Formula, Space group, System, Method, Result
ScGa3O6, R3, -, DFT-HSE06, calculated smallest valence-to-conduction band separation at the same k-point 5.32 eV; bandgap calculated with spin–orbit coupling (SOC) 5.17 eV
Li₇Ba₆Cu₃MgGe₄Si₂S₂₄, No. 1, -, DFT-r2SCAN, bulk modulus K 43 GPa
CaY2O4, Fd-3m, interstitial H, "the study of a defect (r²SCAN, against HSE06's band edges)", "defect formation energy for a midgap Fermi level, minimized over the allowed atomic chemical potentials 1.14 eV"
CuBe₄BTe₆, No. 21, -, r²SCAN+rVV10, magnetic moment per atom 0.0 Bohr magnetons per atom
MgGa₂GeN₄, No. 31, -, DD-RSH-CAM with spin-orbit coupling, calculated energy band gap 4.2 eV
Ca3Ga2As2S2, R-3m, S vacancy, "r²SCAN, against HSE06's band edges", "donor level below the CBM 0.81 eV; deepest defect transition level, from the nearer of the VBM and CBM 0.59 eV"
Bi5Se8, R-3m, -, r²SCAN+rVV10, G-modulus 14 GPa; E-modulus 36 GPa
Ti₃W₃Be₄Si₂ (013), No. 38, -, DFT-r2SCAN, surface energy per unit area 3.0 J/m2
Mg₂Sc₂Ti₂O₉, No. 165, -, DFT-HSE06, formation energy from the elements -3.3 eV per atom
KNa₅Si₄B₁₂, No. 156, -, r²SCAN+rVV10, formation energy from the elements -0.1 eV per atom
BaPtAuSb₂, No. 11, -, r²SCAN+rVV10, formation energy from the elements -0.8 eV per atom
ScRhO₃, No. 161, -, DFT-HSE06, calculated smallest valence-to-conduction band separation at the same k-point 3.11 eV; density 5.93 g/cm³; energy relative to competing phases 12 meV atom⁻¹